Calculated properties

According to r²SCAN, WTaLiO6 in P42nm has an electronic dielectric constant of 5.49, a wavenumber of the lowest optical phonon at the Γ point of -71 cm-1 and a top of the phonon spectrum at Γ with the LO–TO correction applied of 944 cm-1.
According to r²SCAN, CsGeIO6 in P312 has a crystal density of 4.70 g/cm³, a ΔE vs. competing phases of 28 meV/atom and a cohesion energy of 3.69 eV per atom.
According to HSE06, TlNa3F6 in P-31c has a calculated band-gap energy of 5.60 eV.
According to PBEsol, Ti3As in Pm-3n has a calculated band-gap energy of 0.00 eV.
According to r²SCAN+rVV10, Ga2Mn2S5 in P-3m1 has a crystal density of 3.83 g/cm³, a ΔE vs. competing phases of 14 meV/atom and a cohesion energy of 4.10 eV per atom. In experiments on Ga2Mn2S5 (P-3m1), the density is 3.73 g/cm³ (trigonal).
According to r²SCAN+D4, NbHfHS4 in P63/mmc (remark: or more) has an effective electron mass m_n* in the direction of largest mass of 50 m0 and a m_h* along the heaviest direction of 50 m0.
According to derived from perturbation theory for the dielectric response (r²SCAN), SnPbCa2Se4 in Cmmm has a largest principal refractive index of 3.86 and a mean Born effective charge Z* of lead of 5.28 e.
At the r²SCAN+rVV10 level, rutile VO2 shows an E_form of -2.68 eV per atom. As measured, VO2 (P42/mnm) has a formation enthalpy of -713 kJ/mol (tetragonal).